{"compound": "thermal ALD recipe for Ni on Ni(111) (Ni(acac)2 dose, purge, CH3OH dose, purge)", "system": "doses: 10 Pa for 2 s then 100 Pa for 10 s, with 5 s purges, acac: acetylacetonate", "method": "a mean-field microkinetic model on optB88-vdW//rev-vdW-DF2 (worse than guessing on published processes)", "remark": "this model missed its lab check; the model has no sink for the precursor's carbon, so any that stays limits growth; no growth of Ni, with solid C favoured; that may be false, as this functional puts deposition too far uphill", "net number of Ni atoms deposited per unit area per cycle at 100 °C [atoms/nm²]": 0.00, "net number of Ni atoms deposited per unit area per cycle at 200 °C [atoms/nm²]": 0.00, "net number of Ni atoms deposited per unit area per cycle at 300 °C [atoms/nm²]": 0.00, "net number of Ni atoms deposited per unit area per cycle at 400 °C [atoms/nm²]": 0.00}